Computed values

KNbO3 (potassium niobate) (Fd-3m, cubic), cesium atom occupying a potassium lattice site (CsK), 1 in 8
functional: hybrid DFT (HSE06)
calculated largest energy gap near the Fermi level: 4.610 eV
calculated energy separation between the highest filled and lowest empty states: 4.610 eV

Fe2NiP (P1, triclinic), molybdenum atom occupying an iron lattice site (MoFe) (next to 7 Fe, 3 Ni and 4 P), 1 in 16
functional: hybrid DFT (HSE06)
remark: doubtful: it includes the strain energy of another functional's geometry
ΔE_sub: -0.43 eV

Cu2ZnSiSe4 (copper zinc silicon selenide) (Pmn2_1, orthorhombic), tellurium atom occupying a copper lattice site (TeCu), 1 in 8
functional: DFT (r2SCAN)
remark: doubtful: a label or description may not fit the structure that was computed
⟨d⟩ from the doped site to its 4 NNs: 2.726 angstrom

Nb2Ni (I4/mcm, tetragonal), (101) surface, 11.4 Å film
functional: DFT (LDA)
remark: doubtful: it includes the strain energy of another functional's geometry
surface energy γ: 2.82 J/m^2

Mo2Cr3C2 (C2/m, monoclinic)
functional: PET-OMat-S (machine-learned potential)
incompressibility: 298 GPa

Nb3Mo4 (R-3)
functional: r2SCAN+SOC
remark: doubtful: it includes the strain energy of another functional's geometry
E_f: -0.12 eV per atom

BaPt3 (R-3m, rhombohedral), (11-20) surface, 4.5 Å film
functional: HSEsol+SOC
remark: doubtful
calculated min. direct gap: 0.436 eV

VWAs8 (C2, monoclinic)
functional: PBEsol+DMFT
maximum long-time d-shell magnetic moment in the paramagnetic phase: 0.514 μB
largest unscreened (instantaneous) d-shell local moment: 1.989 μB
mass enhancement factor: 1.342

YZr3Al8 (R3m, rhombohedral), neutral vacancy on the zirconium sublattice (VZr) (next to 12 Al, 3 Y and 1 Zr), 36-atom cell, from the pure elements
functional: DFT (PBEsol)
ΔE_f: 2.00 eV

HfAgZn (P-6m2, hexagonal), (11-20) surface, 4.5 Å film
functional: DFT (r2SCAN)
calculated band gap: 0.00 eV

Ta6W5Al (C2/m), Re substituting for W (site 3 of 3), 1 in 10
functional: MS0
electronic density of states near the Fermi level (within about 0.4 eV): 0.592 states/eV per atom

ZrTa2MoS8 (Pmm2)
functional: r2SCAN+rVV10
remark: doubtful
electronic density of states near the Fermi level (within about 0.4 eV): 0.355 states/eV per atom